DFT-r2SCAN gives Sc4InSbN2 [P-6m2] an interband ε2 (3 eV) of 8.2 and an interband ε2 (5 eV) of 7.4.
DFT-r2SCAN predicts that BiBO3 [P21/c] has an elastic constant (C46) of -24.1 GPa.
r²SCAN + spin-orbit coupling predicts that C22H32NiO4P2S4 [P-1] has a r2SCAN gap with the coupling of 1.72 eV.
DFT-r2SCAN predicts that Ba5Zn5In [P-6m2] has a reflectance (450 nm) of 41 %, a reflectance (550 nm) of 50 %, a reflectance (633 nm) of 57 % and a reflectance (650 nm) of 59 %.